| Formula | Space group | System | Theory | Remark | Result |
|---|---|---|---|---|---|
| MoNi14Ge | P4/mmm | - | r2SCAN meta-GGA | - | electronic DOS in a window of about ±0.4 eV centered on the Fermi energy 1.011 states/eV per atom; largest atomic spin magnetic moment 0.900 Bohr magnetons |
| ZrRuAl | P31m, no. 157 | Cd incorporated on the Al sublattice (CdAl), 1 out of 9 | GGA-PBEsol | - | electronic DOS in a window of about ±0.4 eV centered on the Fermi energy 0.699 states/eV per atom |
| 3R-TaSe2 | R3m, no. 160 | In incorporated on the Ta sublattice (InTa), 8.33% In doping | rVV10 | doubtful: the cells may differ in a second way, such as a distortion that only some of them made, so their differences needn't come from the stated change | electronic DOS in a window of about ±0.4 eV centered on the Fermi energy 0.588 states/eV per atom |
| SrMg2YAu4 | R-3m | neutral Au-on-Mg antisite, 32-atom cell | r2SCAN+SOC | - | electronic DOS in a window of about ±0.4 eV centered on the Fermi energy 0.441 states/eV per atom |
| MgHfZrZn | P4mm | - | r2SCAN meta-GGA | - | electronic DOS in a window of about ±0.4 eV centered on the Fermi energy 0.674 states/eV per atom |
| Hf3AlN | Cmcm | Ag substituting for Hf (14-fold site), 1 in 18 | rev-vdW-DF2 | - | electronic DOS in a window of about ±0.4 eV centered on the Fermi energy 0.533 states/eV per atom |
| Pd6BBi2 | Fm-3m, no. 225 | - | GGA-PBEsol | - | electronic DOS in a window of about ±0.4 eV centered on the Fermi energy 0.636 states/eV per atom |
| CaPtAl | Pbcm | neutral Pt-on-Al antisite, 24-atom cell | r2SCAN meta-GGA | - | electronic DOS in a window of about ±0.4 eV centered on the Fermi energy 0.408 states/eV per atom |
| RuAl6 | Cmcm | Cr substituting for Ru, 1 in 4 | HSE06 hybrid DFT | - | electronic DOS in a window of about ±0.4 eV centered on the Fermi energy 0.204 states/eV per atom |
| ScCoSn4 | Fmmm, no. 69 | - | HSE06 hybrid DFT | - | electronic DOS in a window of about ±0.4 eV centered on the Fermi energy 0.373 states/eV per atom |
| BaCu6As2 | P4/mmm | Ge substituting for As, 25% Ge | MS-B86bl | - | electronic DOS in a window of about ±0.4 eV centered on the Fermi energy 0.336 states/eV per atom |
| TaVGe | Pnma, no. 62 | - | vdW-DF2 | - | electronic DOS in a window of about ±0.4 eV centered on the Fermi energy 0.476 states/eV per atom |